Simulation summary

When gaseous SiFBr (name: bromofluorosilylene) is calculated with ωB97M-V//ωB97X-D3(BJ), the change in the cation's energy on relaxing from the neutral's geometry is -0.35 eV and the change in the anion's energy on relaxing from the neutral's geometry is -0.23 eV.

When gaseous NH2Cl (name: chloroamine) is calculated with ωB97M-V//ωB97X-D3(BJ), the change in the cation's energy on relaxing from the neutral's geometry is -0.80 eV.

We ran ωB97M-V//ωB97X-D3(BJ) on gaseous BeS (name: beryllium monosulfide) and found that its change in the cation's energy on relaxing from the neutral's geometry is -0.13 eV and its change in the anion's energy on relaxing from the neutral's geometry is -0.06 eV.

We ran ωB97M-V//ωB97X-D3(BJ) on gaseous SiFCl (name: chlorofluorosilylene) and found that its change in the cation's energy on relaxing from the neutral's geometry is -0.42 eV and its change in the anion's energy on relaxing from the neutral's geometry is -0.22 eV.

We ran ωB97M-V//ωB97X-D3(BJ) on gaseous SiF4 (name: silicon tetrafluoride) and found that its change in the cation's energy on relaxing from the neutral's geometry is -0.66 eV.

When gaseous Me2SO2 (name: dimethyl sulfone) is calculated with ωB97M-V//ωB97X-D3(BJ), the change in the cation's energy on relaxing from the neutral's geometry is -0.29 eV.

We ran ωB97M-V//ωB97X-D3(BJ) on gaseous AlCl2(NCO) (name: dichloro(isocyanato)aluminium) and found that its change in the cation's energy on relaxing from the neutral's geometry is -0.38 eV.

We ran ωB97M-V//ωB97X-D3(BJ) on gaseous MoCl5(NHtBu) (name: (tert-butylamido)pentachloromolybdenum) (remark: the neutral has a lower form; the ion is at best metastable) and found that its change in the cation's energy on relaxing from the neutral's geometry (the cation is rearranged) is -2.16 eV.

We ran ωB97M-V//ωB97X-D3(BJ) on gaseous Hf(MeCp)Me(OMe) (name: methoxo(methyl)(methylcyclopentadienyl)hafnium) and found that its change in the cation's energy on relaxing from the neutral's geometry is -0.17 eV.

We ran ωB97M-V//ωB97X-D3(BJ) on gaseous CuEt (name: ethylcopper) and found that its change in the cation's energy on relaxing from the neutral's geometry is -0.20 eV and its change in the anion's energy on relaxing from the neutral's geometry is -0.02 eV.

When gaseous IrCl(PF3)2 (name: chlorobis(trifluorophosphine)iridium) is calculated with ωB97M-V//ωB97X-D3(BJ), the change in the cation's energy on relaxing from the neutral's geometry is -0.46 eV and the change in the anion's energy on relaxing from the neutral's geometry is -0.66 eV.

When gaseous GeCl2Br2 (name: dibromodichlorogermane) is calculated with ωB97M-V//ωB97X-D3(BJ), the change in the cation's energy on relaxing from the neutral's geometry is -0.67 eV and the change in the anion's energy on relaxing from the neutral's geometry is -1.16 eV.

When gaseous BiI3 (name: bismuth triiodide) is calculated with ωB97M-V//ωB97X-D3(BJ), the change in the cation's energy on relaxing from the neutral's geometry (the cation is rearranged) is -0.53 eV and the change in the anion's energy on relaxing from the neutral's geometry is -1.19 eV.

When gaseous SiCl3(NEt2) (name: trichloro(diethylamino)silane) is calculated with ωB97M-V//ωB97X-D3(BJ), the change in the cation's energy on relaxing from the neutral's geometry is -0.51 eV.

When gaseous PO2F (name: fluorodioxophosphorus) is calculated with ωB97M-V//ωB97X-D3(BJ), the change in the cation's energy on relaxing from the neutral's geometry is -0.36 eV and the change in the anion's energy on relaxing from the neutral's geometry is -1.27 eV.

When gaseous TaF4(NHtBu) (name: (tert-butylamido)tetrafluorotantalum) is calculated with ωB97M-V//ωB97X-D3(BJ) (remark: the ion is at best metastable), the change in the cation's energy on relaxing from the neutral's geometry is -0.96 eV.

We ran ωB97M-V//ωB97X-D3(BJ) on gaseous InMe(SiH3) (name: methyl(silyl)indium) and found that its change in the cation's energy on relaxing from the neutral's geometry is -0.96 eV and its change in the anion's energy on relaxing from the neutral's geometry is -0.54 eV.

When gaseous WCl4(OH) (name: tetrachloro(hydroxo)tungsten) is calculated with ωB97M-V//ωB97X-D3(BJ), the change in the cation's energy on relaxing from the neutral's geometry is -0.32 eV and the change in the anion's energy on relaxing from the neutral's geometry is -0.32 eV.

We ran ωB97M-V//ωB97X-D3(BJ) on gaseous SnMe3(SiH3) (name: trimethyl(silyl)tin) and found that its change in the cation's energy on relaxing from the neutral's geometry is -0.85 eV.

When gaseous NiCpH (name: (cyclopentadienyl)hydridonickel) is calculated with ωB97M-V//ωB97X-D3(BJ) (remark: spin-contaminated), the change in the cation's energy on relaxing from the neutral's geometry (the cation is rearranged) is -1.69 eV.

We ran ωB97M-V//ωB97X-D3(BJ) on gaseous MoO2Cl2(OH2) (name: aquadichlorodioxomolybdenum) and found that its change in the cation's energy on relaxing from the neutral's geometry is -1.08 eV and its change in the anion's energy on relaxing from the neutral's geometry (the anion is in loosely held pieces) is -1.37 eV.

When gaseous ZnEt2(SMe2) (name: (dimethyl sulfide)diethylzinc) is calculated with ωB97M-V//ωB97X-D3(BJ), the change in the cation's energy on relaxing from the neutral's geometry is -0.85 eV.

We ran ωB97M-V//ωB97X-D3(BJ) on gaseous Ta(NH2) (name: amidotantalum) (remark: a ground state's spin is unsure; not a one-electron transition, so may not be a spectrum's first strong band) and found that its change in the cation's energy on relaxing from the neutral's geometry is -0.05 eV.

We ran ωB97M-V//ωB97X-D3(BJ) on gaseous MoCl3I (name: trichloroiodomolybdenum) and found that its change in the cation's energy on relaxing from the neutral's geometry is -0.13 eV and its change in the anion's energy on relaxing from the neutral's geometry is -0.78 eV.

When gaseous AlMe(OiPr) (name: isopropoxo(methyl)aluminium) is calculated with ωB97M-V//ωB97X-D3(BJ), the change in the cation's energy on relaxing from the neutral's geometry is -1.00 eV and the change in the anion's energy on relaxing from the neutral's geometry is -0.28 eV.

We ran ωB97M-V//ωB97X-D3(BJ) on gaseous BH2(SiMe3) (name: (trimethylsilyl)borane) and found that its change in the cation's energy on relaxing from the neutral's geometry (the cation is rearranged) is -1.49 eV and its change in the anion's energy on relaxing from the neutral's geometry is -0.21 eV.

When gaseous GaMe(NHMe) (name: methyl(methylamido)gallium) is calculated with ωB97M-V//ωB97X-D3(BJ), the change in the cation's energy on relaxing from the neutral's geometry is -1.24 eV and the change in the anion's energy on relaxing from the neutral's geometry is -0.42 eV.

When gaseous AsH2(NMe2) (name: (dimethylamino)arsine) is calculated with ωB97M-V//ωB97X-D3(BJ), the change in the cation's energy on relaxing from the neutral's geometry is -0.76 eV.

When gaseous SO2H2 (name: dihydridodioxosulfur) is calculated with ωB97M-V//ωB97X-D3(BJ) (remark: the ion is at best metastable), the change in the cation's energy on relaxing from the neutral's geometry is -0.37 eV.

We ran ωB97M-V//ωB97X-D3(BJ) on gaseous TaCl2(OMe) (name: dichloro(methoxo)tantalum) (remark: spin-contaminated) and found that its change in the cation's energy on relaxing from the neutral's geometry is -0.13 eV and its change in the anion's energy on relaxing from the neutral's geometry is -0.21 eV.

When gaseous GeH2Me2 (name: dimethylgermane) is calculated with ωB97M-V//ωB97X-D3(BJ), the change in the cation's energy on relaxing from the neutral's geometry is -1.02 eV.

When gaseous La(NH2)3 (name: triamidolanthanum) is calculated with ωB97M-V//ωB97X-D3(BJ), the change in the cation's energy on relaxing from the neutral's geometry is -0.79 eV.